formula & space group & method & minimum Ag–Ag interatomic distance [angstrom] & minimum silver–gold bond distance d$_{min}$ [angstrom] & minimum silver–tin bond distance d$_{min}$ [angstrom] \\
\hline
Ag$_{8}$Au$_{2}$Sn & C2/m & r2SCAN meta-GGA & 2.88 & 2.88 & 2.95 \\